Computed values

the reaction Al(Me-amd)Cl* → AlCl* + Me-amd* on Al-terminated NiAl(100), Me-amd: N,N'-dimethylacetamidinate; RPBE//rev-vdW-DF2 (remark: this method puts whole depositions too far uphill); reaction energy (each species adsorbed separately) -0.32 eV
OH-terminated amorphous SiO$_{2}$ (4.1 OH/nm²), reaction O-H* + O-VOCl2* → (O)2VOCl* + HCl (later ligand exchange; following O-H* + VOCl3 → O-VOCl2* + HCl; the grafted V is bonded to one O of the surface), cell cross-section 1.45 nm² parallel to the surface; r2SCAN+rVV10 (remark: not checked against measurements; one patch of a glass that a learned potential made); reaction energy (to the separated products) 0.64 eV; reaction energy (to the adsorbed products, before desorption) 0.37 eV; desorption energy of the gaseous product 0.26 eV
the reaction CHCHCCHC* → CHCHCCC* + H* on Co/Si-terminated CoSi2(110); optB88-vdW//rev-vdW-DF2 (remark: not checked against measurements); reaction energy (each species adsorbed separately) 0.56 eV
borophosphosilicate glass with three B and two P to 14 Si (modelled as Si28B6P4O75), reaction Si-O + HCl → Si-Cl + H-O of one molecule with one Si-O bond, lowest found in a search over such bonds; r2SCAN on r2SCAN+rVV10 geometries (remark: the same calculation in r2SCAN+rVV10 missed its lab check on reaction energies; the glass is a bond-switching model); reaction energy (from the free gas and the empty glass, negative if favourable) -0.01 eV
the reaction HCOOH* → CHOH* + O* on Ru(10-15) precovered with 1.8 (EtCp) per nm², 1.69 nm² cell; r2SCAN+rVV10//rev-vdW-DF2 (remark: not checked against measurements; an adsorbed state may be short-lived); reaction energy (each species adsorbed separately) -0.85 eV
the reaction AlH(CH3)2* → AlH(CH3)* + CH3* on Al-terminated γ-TiAl(110) precovered with 17.5 Al per nm², 1.37 nm² cell; r2SCAN+rVV10//rev-vdW-DF2 (remark: this method puts whole depositions too far uphill; an adsorbed state may be short-lived; the slab's lower magnetic state isn't used); reaction energy (each species adsorbed separately) 0.03 eV
Al(acac)(CH$_{3}$)_ad → Al(acac)_ad + CH$_{3}$_ad on rhodium (100), acac: acetylacetonate; optB88-vdW//rev-vdW-DF2 (remark: this method puts whole depositions too far uphill); reaction energy (each species adsorbed separately) 0.40 eV
reaction Al(C2H5)(acac)* → Al(C2H5)* + acac* on Al/Cu-terminated θ-CuAl2(101), acac: acetylacetonate; r2SCAN+rVV10//rev-vdW-DF2 (remark: this method puts whole depositions too far uphill); reaction energy (each species adsorbed separately) 0.65 eV
hydroxylated monoclinic HfO$_{2}$(-111) with 2.3×10¹⁴ cm⁻² terminal and 2.3×10¹⁴ cm⁻² bridging OH groups, reaction O-H* + O-Hf(OtBu)3* → (O)2Hf(OtBu)2* + tBuOH (later ligand exchange; following O-H* + Hf(OtBu)4 → O-Hf(OtBu)3* + tBuOH; the grafted Hf is bonded to two O of the surface), cell cross-section 1.31 nm² parallel to the surface; HSE06-D3(BJ)//r2SCAN+rVV10 (remark: not checked against measurements; may be largely strain; other bonds change too); reaction energy (to the separated products) 2.19 eV; desorption energy of the gaseous product 0.93 eV
a-InGaZnO$_{4}$, reaction Ga-O + CH3OH → Ga-OCH3 + H-O of one molecule with one Ga-O bond, one site selected for a low-lying product, d(Ga–O) = 1.84 Å, attacked Ga with 4 O neighbors, leaving O with 2 Ga and 1 Zn, ∠ at O = 111° and 123° from this bond; r2SCAN on r2SCAN+rVV10 geometries (remark: the same calculation in r2SCAN+rVV10 missed its lab check on reaction energies; a learned potential made the glass; other bonds change too; the search is unsure in glasses with a metal); reaction energy (from the free gas and the empty glass, negative if favourable) 0.49 eV
reaction Ti(CH3NCH2)(N(CH3)2)Cl2* → Ti(N(CH3)2)Cl2* + CH3NCH2* on Si/Ti-terminated Ti5Si3(0001); rev-vdW-DF2 (remark: this method puts whole depositions too far uphill; the program warned about an electronic state); reaction energy (each species adsorbed separately) -1.07 eV
Si0.5Ge0.5(100)-(2×1), with one Cl on each dimer atom, etch step (*Ge)GeCl3 + *Ge-Cl → *Ge + *Ge + GeCl4(g) (GeCl4 leaving, with a neighbour's Cl; once the site has reacted with 2 Cl2), at a site where one Ge atom starts bonded to Cl at 2.17, Cl at 2.17, Cl at 2.18, Ge at 2.57 Å, 1.22 nm² cell; HSE06-D3(BJ)//r2SCAN+rVV10 (remark: r2SCAN+rVV10 missed its lab check on desorption; includes the strain of a crowded layer; one random arrangement of the alloy); reaction energy (to the separated products) 0.00 eV; desorption energy of the gaseous product 0.36 eV
MoSi$_{2}$(110) surface step CH$_{3}$CCH$_{3}$(a) → CH$_{3}$CCH$_{2}$(a) + H(a) (tetragonal phase, Mo/Si-terminated); r2SCAN+rVV10//rev-vdW-DF2 (remark: not checked against measurements); reaction energy (each species adsorbed separately) 0.01 eV
ligand dissociation Ir(C$_{2}$H$_{4}$)$_{2}$(acac)* → acac* + Ir(C$_{2}$H$_{4}$)$_{2}$* on the (100) facet of Ir, acac: acetylacetonate; optB88-vdW//rev-vdW-DF2 (remark: this method puts whole depositions too far uphill; a bond is so stretched that an adsorbate may be little more than its pieces); reaction energy (each species adsorbed separately) -1.10 eV
reaction Al(MeCp)(CH3)* → Al(MeCp)* + CH3* on Al-terminated D023-ZrAl3(110); r2SCAN+rVV10//rev-vdW-DF2 (remark: this method puts whole depositions too far uphill); reaction energy (each species adsorbed separately) -0.10 eV
a-GeS$_{2}$, reaction S-S + NH3 → S-NH2 + H-S of one molecule with one S-S bond, chosen typical bond 2.06 Å, attacked S 1×S + 1×Ge, leaving S 1×S + 1×Ge at 94° to the bond; rev-vdW-DF2 on r2SCAN+rVV10 geometries (remark: the same calculation in r2SCAN+rVV10 missed its lab check on reaction energies; a learned potential made the glass; includes a lasting rearrangement of the glass); reaction energy (from the free gas and the empty glass, negative if favourable) 0.58 eV